Calculated properties

| formula | space group | system | functional | remark | result |
|---|---|---|---|---|---|
| Si3P4 | P63/m | - | PBEsol | - | E_f 0.08 eV per atom |
| ScAuF4 | Cmmm | - | r²SCAN+D3(BJ) | - | calculated Eg (direct) 1.372 eV |
| SnZrCs4I12 | R-3m | +2.25% (11-20) biaxial strain, out-of-plane dimension fixed | PBE | - | ⟨dNN⟩ 3.204 Å; minimum first-shell distance around Sn 2.913 Å; largest Sn–ligand distance in the first coordination shell 2.919 Å |
| IrWO4 | Cmmm | -0.8% [010] uniaxial strain | PW91 | - | average DOS within approximately ±0.2 eV of the Fermi level 0.296 states/eV per atom; strain energy 0.940 meV/atom; uniaxial stress (tension positive) -3.021 GPa |
| CaLiP | P-62m | (0001) plane strained biaxially by +2% | HSE06@PBE | - | calculated Eg (direct) 2.356 eV |
| ilmenite cobalt metastannate | R-3 | - | r2SCAN | - | maximum spin magnetic moment on a single atom 2.700 μ_B |
| NbTiGe2Si2 | F222 | - | MACE-MPA-0 (machine-learned potential) | - | E_f -0.47 eV per atom |
| Zn2AsBr | R3m | shear strain of +0.75% between the [0001] and [1-100] directions | PET-OMat-S (machine-learned potential) | doubtful: it relaxed to a cell whose proportions differ from the given one's by over 8% | min. optical phonon freq. at Γ (imag. as negative) 38.13 cm⁻¹ |
| ordered Ge0.25Si0.75O2 | P2/m | +2% (001) biaxial strain, out-of-plane dimension fixed | PBE | - | hole effective mass (harmonic mean over directions) 1.341 mₑ; strain energy 12.73 meV/atom; mean biaxial stress (tension positive) 12.19 GPa |
| BiCl3 | Pm-3m | +1% biaxial strain in the (001) plane | PBE | - | strain energy 2.158 meV/atom; mean biaxial stress (tension positive) 0.866 GPa |
| CdAuPdPt | P2/m | - | PET-OMat-S (machine-learned potential) | without LO-TO splitting | top zone-centre optical mode 183 cm⁻¹ |
| Cd2BaSb2 | P-3m1 | - | vdW-DF | - | atomic volume 35.5 Å³/atom |
| MoNbCo4 | F-43m | - | MACE-MPA-0 (machine-learned potential) | - | K0 212 GPa |
| NbSe2 (niobium(IV) selenide) | - | free-standing 2D crystal, +1% uniaxial strain along the shortest lattice vector | rev-vdW-DF2 | - | average DOS within approximately ±0.2 eV of the Fermi level 0.708 states/eV per atom |
| MoHf3N4 | Cmmm | - | PET-OMat-S (machine-learned potential) | - | K0 272 GPa |
| HgCuAs | P4/nmm | at 1.5 GPa | vdW-DF-C09 | - | average DOS within approximately ±0.2 eV of the Fermi level 0.333 states/eV per atom |